HSEsol run on germanium(II) sulfide, two-dimensional structure, in-plane uniaxial ε = +1.2%, ⊥ shortest lattice translation finished: calculated bandgap energy = 1.80 eV
HSE06@PBE run on BaSrIn₂O₅ in Cc, ε = +1.5% along [100], all other strain components zero finished: calculated bandgap energy = 2.16 eV